First-principles data

Formula & Space group & Case & Functional & Calculated E$_g$^dir [eV] \\
\hline
cubic KSnI$_3$ & - & - & r²SCAN & 0.395 \\
Mg$_2$ZnO$_3$ & P6$_3$mc & - & HSE06 & 3.834 \\
TiSiC$_2$ & R3m & +0.8% uniaxial strain parallel to [0001] & HSE06+D3(BJ) & 2.183 \\
WMoTe4 & P-3m1 & +0.75% biaxial strain in the (0001) plane & HSE06@PBE & 1.385 \\